DFT results

gas-phase DEA reaction AlHFCl + e⁻ → AlHCl⁻ + F by B2GP-PLYP-D3(BJ)//ωB97X-D3(BJ) (remark: not checked against measurements) -> thermochemical onset at 0 K 5.21 eV
gas-phase ion-pair formation e⁻ + HfMeCl2 → HfMeCl⁺ + Cl⁻ + e⁻ by r²SCAN-D4//ωB97X-D3(BJ) (remark: not checked against measurements) -> thermochemical onset at 0 K 8.66 eV
gas-phase dissociative ionization e⁻ + AsH2Me → AsH2 + CH3⁺ + 2 e⁻ by CCSD(T)//ωB97X-D3(BJ) (remark: not checked against measurements) -> thermochemical onset at 0 K 12.42 eV
the gas-phase ion-pair formation e⁻ + In(hmds) → In⁺ + hmds⁻ + e⁻, hmds: bis(trimethylsilyl)amido by PBE0-D3(BJ)//ωB97X-D3(BJ) (remark: not checked against measurements) -> thermochemical onset at 0 K 6.78 eV
gas-phase dissociative ionization e⁻ + TiCl4(SMe2) → TiCl4 + Me2S⁺ + 2 e⁻ by PBE0-D3(BJ)//ωB97X-D3(BJ) (remark: not checked against measurements) -> thermochemical onset at 0 K 9.01 eV
dissociative electron capture by Al(NH2) in the gas phase to form Al⁻ and NH2 by CCSD(T)//ωB97X-D3(BJ) (remark: not checked against measurements) -> thermochemical onset at 0 K 3.93 eV
gas-phase ion-pair formation e⁻ + Sn(iPr)(NMe2)2 → Sn(iPr)(NMe2)⁺ + NMe2⁻ + e⁻ by r²SCAN-D4//ωB97X-D3(BJ) (remark: not checked against measurements) -> thermochemical onset at 0 K 7.69 eV
the gas-phase ion-pair formation e⁻ + AsHBr → AsH⁺ + Br⁻ + e⁻ by CCSD(T)//ωB97X-D3(BJ) (remark: not checked against measurements) -> thermochemical onset at 0 K 8.78 eV
gas-phase dissociative ionization e⁻ + GeCl2(NMe2) → GeCl(NMe2) + Cl⁺ + 2 e⁻ by B2GP-PLYP-D3(BJ)//ωB97X-D3(BJ) (remark: not checked against measurements) -> thermochemical onset at 0 K 14.83 eV
the gas-phase dissociative ionization e⁻ + TiCl3(OSiH3) → TiCl3 + SiH3O⁺ (rearranged) + 2 e⁻ by r²SCAN-D4//ωB97X-D3(BJ) (remark: not checked against measurements) -> thermochemical onset at 0 K 11.22 eV
dissociative electron attachment to gas-phase SnH2(OH)2 forming OH⁻ and SnH2(OH) by CCSD(T)//ωB97X-D3(BJ) (remark: not checked against measurements) -> thermochemical onset at 0 K 2.25 eV
MgH⁺ formation from gas-phase MgHCl (e⁻ + MgHCl → MgH⁺ + Cl + 2e⁻) by ωB97M-V//ωB97X-D3(BJ) (remark: not checked against measurements) -> thermochemical onset at 0 K 11.80 eV
ion-pair production in the gas phase (e + WF3Cl3 → WF3Cl2⁺ + Cl⁻ + e) by PBE0-D3(BJ)//ωB97X-D3(BJ) (remark: not checked against measurements) -> thermochemical onset at 0 K 7.87 eV
ion-pair production in the gas phase (e + ScFCl2 → ScFCl⁺ + Cl⁻ + e) by ωB97M-V//ωB97X-D3(BJ) (remark: not checked against measurements) -> thermochemical onset at 0 K 8.68 eV
gas-phase ion-pair formation e⁻ + AlMe(acac) → Al(acac)⁺ + CH3⁻ + e⁻, acac: acetylacetonato by ωB97M-V//ωB97X-D3(BJ) (remark: not checked against measurements) -> thermochemical onset at 0 K 8.61 eV
F⁺ fragment ion production via e⁻ + MgF(OH) → Mg(OH) + F⁺ + 2e⁻ in the gas phase by PBE0-D3(BJ)//ωB97X-D3(BJ) (remark: not checked against measurements) -> thermochemical onset at 0 K 23.21 eV
the gas-phase dissociative electron attachment e⁻ + Zr(MeCp)Me → Zr(MeCp)⁻ + CH3 by ωB97M-V//ωB97X-D3(BJ) (remark: not checked against measurements; spin-contaminated) -> thermochemical onset at 0 K 2.49 eV
the gas-phase dissociative ionization e⁻ + Zn(NCO)2 → Zn(NCO)⁺ + NCO + 2 e⁻ by CCSD(T)//ωB97X-D3(BJ) (remark: not checked against measurements) -> thermochemical onset at 0 K 13.46 eV
the gas-phase dissociative electron attachment e⁻ + n-C3F7OCF=CF2 → n-C3F7⁻ + CF2CFO, parent molecule: perfluoro(propyl vinyl ether) by r²SCAN-D4//ωB97X-D3(BJ) (remark: not checked against measurements) -> thermochemical onset at 0 K 0.00 eV
gas-phase dissociative ionization e⁻ + BH(NMe2)2 → BH(NMe2) + NMe2⁺ + 2 e⁻ by r²SCAN-D4//ωB97X-D3(BJ) (remark: not checked against measurements; a ground state's spin is unsure; the ion is taken intact, though it has a lower isomer) -> thermochemical onset at 0 K 13.03 eV
ion-pair production in the gas phase (e + YHCl2 → YCl2⁺ + H⁻ + e) by CCSD(T)//ωB97X-D3(BJ) (remark: not checked against measurements) -> thermochemical onset at 0 K 8.94 eV
electron-impact fragmentation of CH3CHFCH3 gas into the positive ion CH3CHF⁺ and the negative ion CH3⁻, parent molecule: 2-fluoropropane by r²SCAN-D4//ωB97X-D3(BJ) (remark: not checked against measurements) -> thermochemical onset at 0 K 11.59 eV
the gas-phase dissociative ionization e⁻ + InF2(NH2) → InF(NH2)⁺ + F + 2 e⁻ by ωB97M-V//ωB97X-D3(BJ) (remark: not checked against measurements) -> thermochemical onset at 0 K 12.37 eV
ion-pair production in the gas phase (e + NbI5 → NbI4⁺ + I⁻ + e) by PBE0-D3(BJ)//ωB97X-D3(BJ) (remark: not checked against measurements) -> thermochemical onset at 0 K 5.60 eV